Computed values

1. TiTa<sub>3</sub>N<sub>4</sub> (11-20) (space group P-6m2): r²SCAN E<sub>surf</sub> 2.73 J m-2
2. Rb<sub>15</sub>Sc<sub>7</sub>Ir<sub>8</sub>O<sub>30</sub> (space group C2/m): HSE net magnetization 0.00 μB per atom